Task: estimate the r²SCAN result for monoclinic LaBiO4 (P21/c) (element: O).
Answer: surface oxygen vacancy formation energy -0.75 eV

Q: What does r2SCAN+U give for LaCu3Fe4O12 (Im-3) (element: O)?
A: The surface oxygen vacancy formation energy is 0.16 eV.

Q: What does r2SCAN+U give for Li2MnW3O12 (P2/c) (element: O)?
A: The surface oxygen vacancy formation energy is 0.18 eV.

Task: estimate the r2SCAN+U with 3 eV on V result for K2BaV2(PO4)4 (P-1) (element: O, u: V 3).
Answer: surface oxygen vacancy formation energy 4.31 eV

Q: What does r²SCAN give for triclinic Bi3NbO8 (P-1) (element: O)?
A: The surface oxygen vacancy formation energy is 0.30 eV.

Q: What does r²SCAN give for rhombohedral La3BiO6 (R-3)?
A: The surface oxygen vacancy formation energy is 3.55 eV.

Q: What does r2SCAN+U give for GeV2O6 (P-1)?
A: The surface oxygen vacancy formation energy is 2.88 eV.

Q: What does r2SCAN+U give for LTT La2NiO4?
A: The surface oxygen vacancy formation energy is 5.09 eV.

Task: estimate the r2SCAN+U result for tetragonal LiMnSb3O10 (P42nm) (element: O).
Answer: surface oxygen vacancy formation energy 0.11 eV

Task: estimate the r2SCAN+U result for monoclinic RbFeAs2O7 (P21/c) (element: O).
Answer: surface oxygen vacancy formation energy 1.34 eV

Task: estimate the r²SCAN result for cubic KBaScPoO6 (F-43m) (element: O).
Answer: surface oxygen vacancy formation energy -0.31 eV

Task: estimate the r²SCAN result for triclinic CoSc10AlTa2Nb10O48 (P1) (element: O).
Answer: surface oxygen vacancy formation energy 1.37 eV

Task: estimate the r2SCAN+U result for tetragonal K2VO(P2O7) (P4bm).
Answer: surface oxygen vacancy formation energy 3.53 eV

Task: estimate the r2SCAN+U result for trigonal ZnMnTeO6 (P312).
Answer: surface oxygen vacancy formation energy 2.25 eV

Task: estimate the r2SCAN+U result for orthorhombic NiTi(PO4)2 (Pnnm).
Answer: surface oxygen vacancy formation energy 3.23 eV

Q: What does r2SCAN+U give for VSi2O6 (C2) (element: O)?
A: The surface oxygen vacancy formation energy is 4.75 eV.

Task: estimate the r2SCAN+U result for monoclinic Sr8AlV3O16 (C2/m) (element: O).
Answer: surface oxygen vacancy formation energy 4.06 eV

Q: What does r²SCAN give for NiHf11O24 (P-1)?
A: The surface oxygen vacancy formation energy is 0.16 eV.

Q: What does r2SCAN+U give for monoclinic Pb3V2O9 (P21/m) (element: O)?
A: The surface oxygen vacancy formation energy is 1.32 eV.

Q: What does r2SCAN+U give for monoclinic Li2PbW3O12 (P2/c) (element: O)?
A: The surface oxygen vacancy formation energy is 0.02 eV.

Task: estimate the r2SCAN+U result for trigonal Bi2NiO6 (P-31m).
Answer: surface oxygen vacancy formation energy 0.78 eV

Q: What does r2SCAN+U give for monoclinic Mg4W3O12(O2) (C2/c)?
A: The surface oxygen vacancy formation energy is 4.34 eV.

Task: estimate the r2SCAN+U result for monoclinic PbMgV2O8 (C2/m) (element: O).
Answer: surface oxygen vacancy formation energy 0.03 eV

Q: What does r2SCAN+U give for monoclinic CuVO4 (C2/c) (element: O)?
A: The surface oxygen vacancy formation energy is 0.80 eV.

Task: estimate the r²SCAN result for orthorhombic SrTe2O7 (Imma) (element: O, face: (1 1 0)).
Answer: surface oxygen vacancy formation energy -0.21 eV

Task: estimate the r2SCAN+U result for orthorhombic In2VO5 (Pna21).
Answer: surface oxygen vacancy formation energy 3.51 eV

Task: estimate the r²SCAN result for monoclinic ZnMo2O7 (P21).
Answer: surface oxygen vacancy formation energy 3.81 eV

Task: estimate the r²SCAN result for trigonal PbV2O7 (P-31c) (element: O, face: (1 0 0)).
Answer: surface oxygen vacancy formation energy 1.28 eV

Q: What does r2SCAN+U give for triclinic Ba6VMo5O24 (P-1) (element: O)?
A: The surface oxygen vacancy formation energy is 0.01 eV.

Task: estimate the r2SCAN+U result for monoclinic NaFeAs2O7 (C2) (element: O).
Answer: surface oxygen vacancy formation energy 0.87 eV

Q: What does r2SCAN+U give for CrTi23O48 (P1)?
A: The surface oxygen vacancy formation energy is 4.06 eV.

Q: What does r2SCAN+U give for orthorhombic InVO3 (Pnma) (element: O)?
A: The surface oxygen vacancy formation energy is 3.13 eV.